Computed values

formula, functional, remark, φ_Bn [eV], φ_Bp [eV]
"Fm-3m Au(111) on I4/mmm KAgO(110), fit 2", r2SCAN+rVV10 with HSE06 band edges, this method failed a lab check: a barrier's change between two metals on one substrate, 1.74, 1.22
"Au(110) contact to CaMg2N2(10-11), lattice match 3", r2SCAN+rVV10 with HSE06 band edges, this method failed a lab check: a barrier's change between two metals on one substrate, 2.15, 1.16
Mo3Ge(100) contact to BaS(100), r2SCAN+rVV10 with HSE06 band edges, this method failed a lab check: a barrier's change between two metals on one substrate, 0.339, 2.73
Y2C(10-14) contact to ScAlO3(100), r2SCAN+rVV10 with HSE06 band edges, this method failed a lab check: a barrier's change between two metals on one substrate, 1.64, 4.90